## K3La3PaS8 (space group R-3m)
r²SCAN+rVV10 results
electron effective mass m*: 1.30 m_0

## Ho2NdRb3Te6 (space group C2/m)
r²SCAN+rVV10 results
electron effective mass m*: 0.49 m_0

## AgNa3S2 (space group Ibam)
DFT (r2SCAN) results
electron effective mass m*: 0.43 m_0

## CmP5 (space group P21/m)
DFT (r2SCAN) results
electron effective mass m*: 0.71 m_0